{"compound": "OsCsBr6", "space_group": "R-3m, no. 166", "system": "at 1 GPa", "method": "r²SCAN", "mean atomic volume [A^3/atom]": 34.7}
{"compound": "Ti2Ru7", "space_group": "Fmmm", "system": "+1% uniaxial strain along [001]", "method": "CHGNet 0.3.0 (machine-learned potential)", "mean atomic volume [A^3/atom]": 14.9}
{"compound": "Sn4Pt2Mg3", "space_group": "C2/m, no. 12", "method": "PBEsol", "mean atomic volume [A^3/atom]": 20.7}
{"compound": "L11 CuPt", "system": "-1% uniaxial strain along [11-20]", "method": "EAM (force field)", "mean atomic volume [A^3/atom]": 12.8}